Calculated properties

surface step HCOOH* + F* → HCOO* + HF* on the (110) face of tungsten; r2SCAN+rVV10//rev-vdW-DF2 (remark: not checked against measurements); reaction energy with each species adsorbed separately: 0.57 eV
gas-phase reaction of Ru(CO)4 with CH3CH2I giving the oxidative-addition product Ru(C2H5)I(CO)4; ωB97M-V//ωB97X-D3(BJ); κ_Eck at 100 °C for the highest-lying TS: 1.2; κ_Eck at 200 °C for the highest-lying TS: 1.1; κ_Eck at 300 °C for the highest-lying TS: 1.1; κ_Eck at 400 °C for the highest-lying TS: 1.1
amorphous oxide with a metal composition of In:Ga:Zn = 1:1:4, O atom (bonded to 4 Zn; 3.81 Å from the defect) at interstitial H (charge +1; as a hydroxyl; nearest metals Zn at 2.3 Å, Zn at 2.4 Å, Zn at 2.4 Å, In at 2.5 Å and Zn at 2.6 Å); r²SCAN (remark: not checked against measurements; a learned potential made the glass; includes a lasting rearrangement of the glass; without the cell's charged background, about 0.2 eV higher per unit of positive charge; with the core hole its sign may differ); initial-state oxygen 1s core-electron binding energy minus its mean value in the film without defects: 0.29 eV; initial-state O 1s core-level binding energy shift relative to the same atom in the defect-free structure: 0.05 eV
C in No. 227, periodically ordered alloy containing 1 Sn_C per 16 C lattice sites, neutral C15Sn supercell, space group F-43m, uniaxial tension along [111], all other stress components relaxed; HSE06 on r2SCAN geometries (remark: on a coarse k-mesh that may miss the band edges); band gap at the r2SCAN peak stress (highest occupied to lowest unoccupied level, zero if the solute adds carriers): 2.16 eV
amorphous SiO2 with 4.1 OH per nm², Al atom (bonded to 3 N, and to O of the surface) of intact adsorbed Al(NMe2)3, coverage 0.69 per nm²; r2SCAN+rVV10 (remark: one small patch, and a learned potential made the glass; the surface is metastable, as it has a lower form; at best metastable, as a reacted form is lower); minimum Al–N bond length: 1.79 Å; largest bond length d(Al–N): 1.91 Å; interatomic distance of the Al-O bond (adsorbate to substrate): 1.87 Å; height relative to the topmost heavy atom of the surface before adsorption: 0.2 Å
the reaction TiF4(g) + 3/2 Si2Cl6(g) + 9/2 H2(g) → TiSi2(s) + SiF4(g) + 9 HCl(g); r2SCAN+rVV10//rev-vdW-DF2 (remark: this method missed its lab check, putting depositions too far uphill); reaction energy (electronic): 5.75 eV; ΔG_rxn (200 °C, each gas at 1 bar): 3.72 eV; ΔG_rxn (300 °C, each gas at 1 bar): 3.31 eV; ΔG_rxn (400 °C, each gas at 1 bar): 2.89 eV
MgO, gallium incorporated on the magnesium sublattice, minimum-energy configuration at every charge state; r²SCAN (remark: not checked against measurements); relaxation volume of the defect with charge -1, electron chemical potential at the VBM: 14.3 Å³; V_rel (q = -1, EF = CBM): 4.5 Å³; ∂E^f/∂ε_biax, (001) plane, tensile ε > 0, q = -1, EF = VBM: -207 meV/%; dE_f/dε (uniaxial stress ∥ [110], tensile ε > 0, q = -1, EF = E_VBM): -98 meV/%
AlBrCl on the Al/Sc-terminated (111) surface of Al3Sc; rev-vdW-DF2; shortest aluminum-aluminum bond from adsorbate to surface: 2.66 Å; smallest bond length between Al of the adsorbate and Sc of the surface: 2.96 Å; smallest bond length between Br of the adsorbate and Sc of the surface: 2.81 Å; intramolecular Al–Br bond length of the adsorbed species: 2.42 Å; intramolecular Al–Cl bond length of the adsorbed species: 2.12 Å
Cl-passivated Si0.75Ge0.25(001)-(2×1) strained to the Si lattice constant (−1.0%), reaction GeH4(g) + Cl* → H* + GeH3Cl(g) (exchange with a surface group; the two bonds swap partners) at a surface Si atom, surface cell area 2.36 nm²; r2SCAN+rVV10 (remark: not checked against measurements; one random arrangement of the alloy); pre-reaction adsorption energy, negative when bound: -0.11 eV; energy of reaction between isolated reactants and isolated products: 0.25 eV; ΔE_rxn from the separated reactants to the adsorbed products, prior to desorption: 0.22 eV; product desorption energy: 0.03 eV
cleavage of the Sb(SH)2–SH bond in gas-phase Sb(SH)3; PBE0-D3(BJ)//ωB97X-D3(BJ) (remark: not checked against measurements); bond strength (BDE, 0 K): 2.55 eV
the reaction CH2C* → CH2* + C* on Co/Si-terminated CoSi(100); harmonic transition-state theory on rev-vdW-DF2 (remark: this method missed its lab check on barriers; the surface itself rearranges); log10 kb (s⁻¹ per site, unit coverages) at 300 °C: 5.2
monoclinic HfO2 in No. 14, sulfur incorporated on the oxygen sublattice paired with the hydrogen interstitial, charge -1, at a 3-fold site of O, C1 symmetry, local vibrational mode: the highest of 3; r²SCAN; harmonic vibrational frequency: 1613 cm⁻¹; harmonic wavenumber with deuterium substituted for the hydrogen atom of the defect: 1151 cm⁻¹
C2H2 adsorbed on silicon (100)-(2×1) terminated with one Cl per dimer atom, 0.85 intact molecules per nm²; ωB97M-V//r2SCAN+rVV10 (remark: not checked against measurements; at best metastable, as a reacted form is lower in r2SCAN+rVV10); E_ads (negative for stable adsorption): -0.15 eV
bare Ru(0001), reaction Ru(EtCp)2 → C14H17Ru* + H* (by C-H scission; Ru(EtCp)2 = bis(ethylcyclopentadienyl)ruthenium) at a full inhibitor layer of pentanenitrile (bound by BuCN → C5H8N* + ½ H2; 2.5 per nm²), less one molecule per cell,, 1.57 nm² cell, gas at 10 Pa; transition-state theory on r2SCAN+rVV10 (remark: not checked against measurements; assumes that the H is carried off; with estimated vibrations); log10 of the net turnover frequency in s⁻¹ at 150 °C, neglecting competing reactions: 2.5; log10 of the net turnover frequency in s⁻¹ at 250 °C, neglecting competing reactions: 1.9; log10 of the net turnover frequency in s⁻¹ at 350 °C, neglecting competing reactions: 1.4
pristine iridium (111) substrate, F atom (bonded to C; one of 6 alike) of intact adsorbed hexafluoroacetylacetone (enol), θ = 0.98 nm⁻²; r2SCAN ΔSCF on r2SCAN+rVV10 geometries (remark: its lab check passed, but had no case like this); EB(F 1s) (EF = 0, calibrated to one experimental line): 686.89 eV
HfO2 (polar orthorhombic Pca2₁) doped with Mg on 3.12% of the cation sublattice and charge-balanced by vacancies on 1.56% of O sites, (001) film, εxx = εyy = -1%, single SQS cell (Hf31MgO63); r2SCAN+rVV10; cell volume per cation: 32.65 Å³; mean polar shift of the anions from ideal fluorite positions: 0.282 Å; average biaxial film stress σf (compressive negative): -4.9 GPa
HfZrO4 in No. 65, carbon incorporated on the hafnium sublattice; r2SCAN with HSE06 band edges (remark: the carriers may be the host's own; a charge may not be stable); ZPL (e⁻ capture at q = +4): 4.31 eV; reorganisation energy λ for electron capture by a centre of charge +4: 2.80 eV; mean phonon energy ħω for electron capture at q = +4: 71 meV; lower bound on the electron–phonon coupling strength (Huang–Rhys S) for electron capture at defect charge +4: 39.5; classical CC-diagram barrier to nonradiative electron trapping by a defect of charge +4: 0.20 eV; full width at half maximum of the emission band at 300 K for electron capture at charge +4: 1.12 eV
clean (110) surface of molybdenum, reaction MoO2(acac)2 → MoO(acac)2* + O* (MoO2(acac)2 = bis(acetylacetonato)dioxomolybdenum), 10 Pa gas pressure, 1.54 nm² cell; transition-state theory on optB88-vdW//r2SCAN+rVV10 (remark: r2SCAN+rVV10 missed its lab check on sticking probabilities; a higher saddle may lie on the way; a lower path may exist; a structure isn't fully relaxed; an unconfirmed saddle; other bonds change too; the adsorbed molecule has a nearly broken bond; with estimated vibrations); log10 of the net turnover frequency in s⁻¹ at 150 °C, neglecting competing reactions: 4.2; log10 of the net turnover frequency in s⁻¹ at 250 °C, neglecting competing reactions: 4.1; log10 of the net turnover frequency in s⁻¹ at 350 °C, neglecting competing reactions: 4.1; log10 of the net turnover frequency in s⁻¹ at 450 °C, neglecting competing reactions: 4.0
C2H6 adsorbed on bare CoSi2(111), ending in a Si-Co-Si trilayer, coverage 0.91 per nm², intact; r2SCAN+rVV10 (remark: not checked against measurements); E_ads (negative for stable adsorption): -0.20 eV
β-Ga2O3, zinc interstitial; HSE06 + a hydrogenic model with r2SCAN's band mass (remark: a lower state may be missing; the host's gap may be too narrow; this method missed its lab check); double donor level (+2/+1) above Ev: 4.10 eV; double donor level (+2/+1) below Ec: 0.12 eV; donor level (+1/0) above Ev: 4.19 eV; donor level (+1/0) below Ec: 0.03 eV
K on free-standing graphene with a 21.8° tilt GB (5-7 defects), at the highest point of the minimum-energy path through the sheet; r2SCAN+rVV10; atom-to-midplane distance of the sheet: 0.05 Å; Bader partial charge of potassium: 0.73 e; nearest-neighbor K–C distance: 2.07 Å; ΔE_def(sheet): 10.72 eV
Co at the Σ7 (111) twist grain boundary in fcc Cu, substitutional at Cu site, 0.86 solute atoms/nm²; PBEsol + Landauer transport (remark: the same calculation in r2SCAN missed its lab check on pure metals' clean boundaries; the solute hardly binds there; the solute's site lies off the boundary plane; the solute changed the boundary's structure; what a magnetic solute adds depends strongly on the functional; may not be converged); ΔRA relative to the clean boundary: 0.075 fΩ m²; resistance-area product: 0.181 fΩ m²; average reflection probability R: 16.8 %; Landauer–Büttiker conductance per unit area: 0.9277 ×10¹⁵ S/m²
gas-phase dissociative ionization e⁻ + SiMe2(OH) → SiMe2⁺ + OH + 2 e⁻; CCSD(T)//ωB97X-D3(BJ) (remark: not checked against measurements); thermodynamic threshold energy at 0 K: 12.13 eV
two-layer H-MoTe2 slab in parallel orientation shearing from AbA-BcB to AbA-CaC stacking order, in-plane lattice strained -2% along both axes, site letters run upward, cations lowercase and anions uppercase; LDA (remark: not checked against measurements); shear domain-wall energy per unit length in the FK model: 1.073 eV/nm; tensile domain wall energy (Frenkel-Kontorova model): 1.693 eV/nm; domain wall (DW) width (tensile type, Frenkel-Kontorova estimate): 5.44 nm
gas-phase dissociative ionization e⁻ + (SiMe2OMe)2O → (CH3)2SiOSi(CH3)2OCH3⁺ (rearranged) + OCH3 + 2 e⁻, parent molecule: 1,3-dimethoxytetramethyldisiloxane; PBE0-D3(BJ)//ωB97X-D3(BJ) (remark: not checked against measurements); thermodynamic threshold energy at 0 K: 9.72 eV
hydroxylated wurtzite ZnO(0001) with 5.6 bridging OH per nm², plus 7.4 HF per nm² adsorbed on it, surface unit cell of 1.08 nm²; RPBE//r2SCAN+rVV10 (remark: a rebuilt layer, which a real surface needn't reach; the polar slab has an unscreened field); vacuum-level shift ΔE_vac from the unmodified surface, with the slab-interior potential as reference: 1.73 eV
gas-phase reaction Si(CH3)3(N(C(CH3)(NCH3))(CH3)) → HMe-amd + Si(CH2)(CH3)2, HMe-amd: N,N'-dimethylacetamidine; ωB97M-V//PBE0-D3(BJ) (remark: not checked against measurements); ΔH_298K of reaction: 265.6 kJ/mol
CH2CCH adsorbed on the Co(0001) surface; rev-vdW-DF2 (remark: this method missed its lab check); reaction energy of formation from gaseous CH4 and gaseous H2: 2.72 eV
gaseous SeS2, name: selenium disulfide; B2GP-PLYP-D3(BJ)//ωB97X-D3(BJ); vertical ionization potential: 9.45 eV; electron affinity (adiabatic): 2.81 eV
CoAl in Pm-3m, free-standing 1.2 nm thick (110) film, 6 atomic layers, with 8.9 F atoms/nm² adsorbed in an ordered layer on the top face; RPBE on rescaled PBEsol geometries; density of states at the Fermi energy per conductor atom: 0.501 states/(eV atom)
gas-phase dissociation GeMe3(OiPr) → GeMe2(OiPr) + CH3; r2SCAN-D4//ωB97X-D3(BJ) (remark: not checked against measurements); bond strength (BDE, 0 K): 3.11 eV
NH2/NH-terminated amorphous Si3N4 (4.3 NH2/nm², 4.3 NH/nm²), reaction N-[C3H7Cl2Si]* + Ru(EtCp)2 → N-Ru(EtCp)* + [C3H7Cl2Si]EtCp (Ru(EtCp)2 = bis(ethylcyclopentadienyl)ruthenium) at a full inhibitor layer of trichloro(propyl)silane (bound by Si(nPr)Cl3 + H* → SiC3H7Cl2* + HCl; 2.6 per nm²), less one molecule per cell,, 1.16 nm² surface unit cell; optB88-vdW//r2SCAN+rVV10 (remark: not checked against measurements; its edge-sharing tetrahedra may be unusually reactive; one patch of a glass that a learned potential made; the separated products may be too high; the slab has a lower form); ΔE, separated reactants → separated products: 3.06 eV